CdI2-type VTe2, sheet, 2-layer stack by PBE+D3(BJ) => average DOS within approximately ±0.2 eV of the Fermi level 0.672 states/eV per atom, electron spin polarization in an energy window around EF -8.76 %, largest atomic spin magnetic moment 0.636 Bohr magnetons
MoP [P63/mmc], (10-10) surface, 8.3 Å film by PBE => average DOS within approximately ±0.2 eV of the Fermi level 0.646 states/eV per atom
NiPtSi2 [Pmc21, orthorhombic], (010) facet, 5.8 Å thick film by AM05 => average DOS within approximately ±0.2 eV of the Fermi level 0.632 states/eV per atom
cubic ZrN, (110) facet, 14.5 Å thick film by r2SCAN => average DOS within approximately ±0.2 eV of the Fermi level 0.367 states/eV per atom
YP [Fm-3m, cubic], (001) facet, 22.4 Å thick film by PBEsol => average DOS within approximately ±0.2 eV of the Fermi level 0.106 states/eV per atom
NiFe4 [I4/m, tetragonal], (110) facet, 4.4 Å thick film by PBEsol => average DOS within approximately ±0.2 eV of the Fermi level 1.249 states/eV per atom, electron spin polarization in an energy window around EF -69.66 %, largest atomic spin magnetic moment 2.865 Bohr magnetons
MoTiN [I41md, tetragonal], (110) facet, 5.9 Å thick film by PBEsol => average DOS within approximately ±0.2 eV of the Fermi level 0.952 states/eV per atom
Al2Cu3, (001) film, t_film ≈ 10 Å, surface ∥ parent {103}_tet, In replacing the outermost Al by PW91 (remark: doubtful) => average DOS within approximately ±0.2 eV of the Fermi level 0.330 states/eV per atom